Simulation summary

HSE06 hybrid DFT run on ZrPt4Pd (Cmcm, No. 63) finished: D(E) averaged from about 0.4 eV below to about 0.4 eV above EF = 0.445 states/eV per atom
HSE06 hybrid DFT run on ordered InP0.8Sb0.2 (Cm, No. 8), (010)-oriented surface, 8.5 Å film finished: electron affinity (EA) = 3.7 eV
r2SCAN meta-GGA run on Mg4YCu2 (R-3m, No. 166), (10-11)-oriented surface, 4.1 Å film finished: D(E) averaged from about 0.2 eV below to about 0.2 eV above EF = 0.635 states/eV per atom
PBEsol+DMFT run on Fe3Pt (Pm-3n, No. 223), Au_Pt, 1 in 8 finished: highest long-lived on-site d-electron moment in the paramagnetic (PM) phase = 2.288 μB, maximum short-time (τ = 0) d-shell moment = 2.626 μB
r2SCAN meta-GGA run on Nb5Se4 (I4/m, No. 87), Au_Nb (12-fold site), 1 in 15 finished: D(E) averaged from about 0.4 eV below to about 0.4 eV above EF = 0.503 states/eV per atom
HSE06 hybrid DFT run on Cs2FeNiC6N6 (Fm-3m, No. 225), V_N^0, 32-atom cell, from the pure elements (remark: doubtful: it includes the strain energy of another functional's geometry) finished: E_f = 6.0 eV
DFT-LDA run on Ge3Si2C (P3m1, No. 156), C_Ge^0 (next to 3 Ge and 1 Si), 24-atom cell finished: D(E) averaged from about 0.4 eV below to about 0.4 eV above EF = 0.129 states/eV per atom
PBEsol0 run on Bi6Se2S4Te3 (Cm) finished: calculated band gap = 2.4 eV